First-principles data

KTe$_{3}$V$_{2}$ (space group R$\bar{3}$m)
functional: r2SCAN+rVV10
calculated density: 5.29 g/cm^3
energy relative to the most stable decomposition products: 51 meV/atom
E$_{coh}$: 3.74 eV/atom
density of states at the Fermi level: 0.94 per eV per atom

ordered GaAs$_{0.25}$P$_{0.75}$ (space group P$\bar{4}$3m)
functional: r²SCAN
calculated density: 4.45 g/cm^3
energy relative to the most stable decomposition products: 6 meV/atom
E$_{coh}$: 3.55 eV/atom

YAgIn2 (space group I4/mmm)
functional: r2SCAN+rVV10
calculated density: 7.83 g/cm^3
energy relative to the most stable decomposition products: 4 meV/atom
E$_{coh}$: 3.68 eV/atom
density of states at the Fermi level: 0.30 per eV per atom

Ga$_{5}$Ta$_{2}$Zn (space group P$\bar{4}$m2)
functional: r²SCAN
calculated density: 10.41 g/cm^3
energy relative to the most stable decomposition products: -5 meV/atom
E$_{coh}$: 4.17 eV/atom
density of states at the Fermi level: 0.20 per eV per atom

GaNi$_{2}$SbZr$_{2}$ (space group I$\bar{4}$2d)
functional: r²SCAN
calculated density: 7.55 g/cm^3
energy relative to the most stable decomposition products: -84 meV/atom
E$_{coh}$: 5.12 eV/atom

Hf$_{3}$ScSi$_{4}$ (space group Pm)
functional: r²SCAN
calculated density: 8.40 g/cm^3
energy relative to the most stable decomposition products: 13 meV/atom
E$_{coh}$: 6.07 eV/atom
density of states at the Fermi level: 0.41 per eV per atom

Ca2LaTaO6 (space group Pc)
functional: r²SCAN
calculated density: 6.04 g/cm^3
energy relative to the most stable decomposition products: -10 meV/atom
E$_{coh}$: 6.74 eV/atom

F$_{6}$TiZn (space group R$\bar{3}$)
functional: r²SCAN
calculated density: 3.65 g/cm^3
energy relative to the most stable decomposition products: -49 meV/atom
E$_{coh}$: 4.71 eV/atom

Na2HfSe3 (space group C2/m)
functional: r2SCAN+rVV10
calculated density: 5.49 g/cm^3
energy relative to the most stable decomposition products: -130 meV/atom
E$_{coh}$: 4.37 eV/atom

IrLaMg$_{3}$ (space group Pnma)
functional: r2SCAN+rVV10
calculated density: 5.76 g/cm^3
energy relative to the most stable decomposition products: 25 meV/atom
E$_{coh}$: 3.82 eV/atom
density of states at the Fermi level: 0.59 per eV per atom

Al$_{2}$SrTe$_{4}$ (space group P4/nbm)
functional: r²SCAN
calculated density: 4.57 g/cm^3
energy relative to the most stable decomposition products: -33 meV/atom
E$_{coh}$: 3.59 eV/atom

IrLa$_{6}$O$_{12}$ (space group R$\bar{3}$)
functional: r²SCAN
calculated density: 6.64 g/cm^3
energy relative to the most stable decomposition products: -12 meV/atom
E$_{coh}$: 6.54 eV/atom